DFT results

[r2SCAN with semicore states] non-crystalline InGaZnO₄ formed by cooling at 270 kelvin per picosecond, In atom (bonded to 5 O at 2.04 to 2.26 Å), quenched structure 4, no defects (remark: such values missed their lab check, which had only other elements; a learned potential made the glass): QCC C_Q for In-115 = -214 MHz